According to rev-vdW-DF2, SiH3OCH(CH3)2 adsorbed on Si/Ti-terminated Ti5Si3(0001) (remark: this method missed its lab check on binding energies; the program warned about an electronic state) has a G_ads (harmonic), 10 Pa, 200 °C of -1.53 eV, a G_ads (harmonic), 10 Pa, 300 °C of -1.23 eV and a G_ads (harmonic), 10 Pa, 400 °C of -0.93 eV.
According to optB88-vdW//rev-vdW-DF2, AlH(CH3)2* on Al/Cu-terminated θ-CuAl2(101) (remark: the same calculation in rev-vdW-DF2 missed its lab check on binding energies) has a G_ads (harmonic), 10 Pa, 200 °C of -0.11 eV, a G_ads (harmonic), 10 Pa, 300 °C of 0.15 eV and a G_ads (harmonic), 10 Pa, 400 °C of 0.40 eV.
According to r2SCAN+rVV10//rev-vdW-DF2, AlH(N(CH3)2)2 adsorbed on Al/Ru-terminated RuAl(110) (remark: the same calculation in rev-vdW-DF2 missed its lab check on binding energies; the slab's lower magnetic state isn't used) has a G_ads (harmonic), 10 Pa, 200 °C of -2.46 eV, a G_ads (harmonic), 10 Pa, 300 °C of -2.14 eV and a G_ads (harmonic), 10 Pa, 400 °C of -1.83 eV.
According to rev-vdW-DF2, CH3CH(CH3)NH2/NiAl(100) (Al-terminated) (remark: this method missed its lab check on binding energies) has a G_ads (harmonic), 10 Pa, 200 °C of -0.22 eV, a G_ads (harmonic), 10 Pa, 300 °C of 0.04 eV and a G_ads (harmonic), 10 Pa, 400 °C of 0.29 eV.
At the rev-vdW-DF2 level, Ru(dmbd)(CO)3 adsorbed on Ru(10-15) (dmbd: 2,3-dimethylbutadiene) (remark: this method missed its lab check on binding energies) shows a G_ads (harmonic), 10 Pa, 200 °C of -3.36 eV, a G_ads (harmonic), 10 Pa, 300 °C of -3.03 eV and a G_ads (harmonic), 10 Pa, 400 °C of -2.71 eV.
According to r2SCAN+rVV10//rev-vdW-DF2, the CH3CH(CH3)NCHCHNC(CH2)CH3–NiSi(010) adsorption system (nickel/silicon surface termination, Miller indices in the b < a < c setting) (remark: the same calculation in rev-vdW-DF2 missed its lab check on binding energies) has a G_ads (harmonic), 10 Pa, 200 °C of -3.03 eV, a G_ads (harmonic), 10 Pa, 300 °C of -2.68 eV and a G_ads (harmonic), 10 Pa, 400 °C of -2.33 eV.
At the rev-vdW-DF2 level, AlBr3 adsorbed on Al-terminated D023-ZrAl3(110) (remark: this method missed its lab check on binding energies) shows a G_ads (harmonic), 10 Pa, 200 °C of -1.09 eV, a G_ads (harmonic), 10 Pa, 300 °C of -0.83 eV and a G_ads (harmonic), 10 Pa, 400 °C of -0.58 eV.
According to r2SCAN+rVV10//rev-vdW-DF2, Rh(100) with adsorbed N2H4 (remark: the same calculation in rev-vdW-DF2 missed its lab check on binding energies) has a G_ads (harmonic), 10 Pa, 200 °C of -0.60 eV, a G_ads (harmonic), 10 Pa, 300 °C of -0.34 eV and a G_ads (harmonic), 10 Pa, 400 °C of -0.09 eV.